{"compound": "L10 CoNi", "space_group": "P4/mmm", "method": "MS0", "remark": "doubtful: it includes the strain energy of another functional's geometry", "ΔH_mix from the Fm-3m end members Ni and Co [meV/atom]": 18.97}